formula  symmetry  method  remark  result
SnHgSe2  R3m  r²SCAN+rVV10  doubtful  hole effective mass (harmonic mean over directions) 0.686 m_0
NbOCl₂Br  #12  r²SCAN+D3(BJ)  doubtful  hole effective mass (harmonic mean over directions) 3.227 m_0
LiTlGeF6  P312  DFT-r2SCAN  -  hole effective mass (harmonic mean over directions) 1.286 m_0
ZnHgSSe  Cc  DFT-HSE06  -  hole effective mass (harmonic mean over directions) 0.238 m_0; energy of mixing ΔE_mix (reference states: Hg₂SSe and Zn₂SSe, both in space group I4̄2d) 4.857 meV atom⁻¹
SnSi₂Ge₃  #44  v2-sregTM  -  hole effective mass (harmonic mean over directions) 0.117 m_0
In₂ZnHfN₄ (indium zinc hafnium nitride)  #6  DFT-PBEsol  -  hole effective mass (harmonic mean over directions) 0.340 m_0; G_VRH 50.59 GPa; VRH Young's modulus 135.6 GPa; VRH Poisson's ratio 0.340; polycrystalline longitudinal sound velocity 5.227 km s⁻¹
Ti4NiPt3Ge4  P-43m  DFT (LDA)  -  hole effective mass (harmonic mean over directions) 0.700 m_0; energy of mixing ΔE_mix (reference states: TiPtGe and TiNiGe, both in space group F4̄3m) 14.52 meV atom⁻¹
Al₃In₃As₅Sb  #8  DFT-HSE06  -  hole effective mass (harmonic mean over directions) 0.169 m_0
Cd₂PbSeTe₂  #8  mBJ  -  hole effective mass (harmonic mean over directions) 0.826 m_0
In₂Al₅As₇ (indium aluminum arsenide)  #119  rMS-RPBEl  -  hole effective mass (harmonic mean over directions) 0.234 m_0
FrCs3Br4Cl4  Amm2  DFT-PBEsol  doubtful  hole effective mass (harmonic mean over directions) 2.030 m_0
B5N3PAs  Imm2  DFT-r2SCAN  doubtful  hole effective mass (harmonic mean over directions) 0.283 m_0
CdZnLa₂Cs₂S₆  #38  WC  doubtful  hole effective mass (harmonic mean over directions) 0.850 m_0
KZnSb (potassium zinc antimonide)  #216  mTASK  doubtful: the gap is so narrow that the bands may be inverted  hole effective mass (harmonic mean over directions) 0.044 m_0
Li2MgPbSe3S  P1  N12  -  hole effective mass (harmonic mean over directions) 0.569 m_0
InGa₂B₂P₅  #8  DFT-r2SCAN  -  hole effective mass (harmonic mean over directions) 0.388 m_0; G_VRH 70.11 GPa; VRH Young's modulus 170.6 GPa; VRH Poisson's ratio 0.217; Vickers hardness (empirical model) 10.59 GPa